Simulation summary

compound & system & method & remark & decadic logarithm of K$_{eq}$ at 25 °C \\
\hline
[Ti(OH)$_4$(H$_2$O)$_2$](aq) + C$_3$H$_4$O$_4$ ⇌ [TiO(C$_3$H$_2$O$_4$)(H$_2$O)$_3$](aq) + 2 H$_2$O & ligand, in any protonation state: malonate & r²SCAN-D4/SMD//B3LYP-D4 with 12 explicit outer waters & not checked against measurements, and ωB97M-V/SMD's mean absolute error on binding constants is 1.8 log units & 9.4 \\